{"formula": "the aqueous equilibrium [CrF4(H2O)2]⁻ ⇌ [CrF4(OH)(H2O)]²⁻ + H⁺", "xc": "LC-ωPBE-D3(BJ)/SMD//B3LYP-D4 with no outer waters and a literature proton hydration energy", "remark": "the same calculation in ωB97M-V/SMD missed its lab check; the method's mean absolute error on like measurements is 4.1 log units", "pKa (25 °C)": 14.6}